| Crystal | System | Method | Remark | Result |
|---|---|---|---|---|
| a-InGaZnO4 at a low density of 5.53 g/cm³ | O atom (neighbours Ga at 1.87 Å (which has 5 O), Zn at 1.92 Å (5 O), Ga at 1.93 Å (5 O)), defect-free, melt-quenched sample 2, broadened by 1 eV, energy scale aligned to the experimental peak of ZnO | LAK with a full core hole on r2SCAN geometries | not checked against measurements; a learned potential made the glass | peak absorption cross section at the oxygen K edge (1st peak out of 3) 0.98 Mb; maximum cross-section σ_max of O K-edge absorption peak 2 of 3 1.00 Mb; O K-edge absorption cross section at the 3rd of 3 peaks 0.36 Mb |
| beta-gallium(III) oxide | Be at the Ga position, Ga_tet site, -1 charge state, n_def = 1×10²⁰ cm⁻³, scattering by free carriers not included | PBEsol (partly with r2SCAN force constants) + T-matrix and Boltzmann transport | the same calculation in r2SCAN missed its lab check on dopants that give free carriers; the change in the bonds probably reaches beyond the atoms calculated | mean inverse phonon lifetime at 1.5 THz from the defect mass difference alone 0.32 ns⁻¹; mean inverse phonon lifetime at 2 THz from the defect mass difference alone 1.1 ns⁻¹; mean inverse phonon lifetime at 3 THz from the defect mass difference alone 5.3 ns⁻¹; mean inverse phonon lifetime at 4 THz from the defect mass difference alone 20 ns⁻¹; mean inverse phonon lifetime at 6 THz from the defect mass difference alone 48 ns⁻¹ |
| gaseous NiS | name: nickel monosulfide | B2GP-PLYP-D3(BJ)//ωB97X-D3(BJ) | not checked against measurements | vertical ionization energy 8.51 eV; ionization energy (adiabatic) 8.50 eV |
| reaction Ti(CH3CH(CH3)O)4* + H* → Ti(CH3CH(CH3)O)3* + CH3CH(CH3)OH* on Si-terminated C54-TiSi2(111) | - | rev-vdW-DF2 | this method missed its lab check; the saddle is only one stage's, and another may be higher; DFT didn't follow the whole path | activation barrier with respect to the separately adsorbed reactants 1.72 eV |
| an O vacancy in amorphous In-Ga-Zn oxide (In:Ga:Zn = 1:3:2) | 168-atom sample no. 5, Fermi level at the conduction band minimum, against ½O2 | HSE06 (relaxed in HSE06) | a learned potential made the glass; not checked against measurements | formation plus migration energy for long-range diffusion, from the lowest-energy site, charge state +2 4.56 eV |
| GaMe3 adsorbed on bare Cu2O(111) | coverage 0.81 per nm², intact | HSE06-D3//r2SCAN+rVV10 | not checked against measurements; partly dissociated, with a bond stretched by over 18%; at best metastable, as a reacted form is lower in r2SCAN+rVV10 | ΔE_ads (negative means binding) -1.95 eV |
| the aqueous reaction H2O + SiH2Cl(SiH3) → HCl + SiH2(OH)(SiH3) | undissociated molecules at 1 mol/L in pure water, no explicit solvent | ωB97M-V/C-PCM//B3LYP-D4 | checked against only a few measurements | free energy of reaction ΔG_r (T = 25 °C) 4.5 kJ/mol |
| heavily P-doped 4H-SiC (P6_3mc) with 6.25% substitution on the Si sublattice (3.0×10²¹ cm⁻³) | r2SCAN cell dimensions of the dopant-free crystal, periodic neutral dopants, k site 4-fold coordinated by C, local point group 3m, spin-orbit effects excluded | HSE06 on r2SCAN geometries | this method missed its lab check; another form is close in energy, and other methods may prefer it | calculated change in the gap between the host-like VBM and CBM on doping -0.101 eV |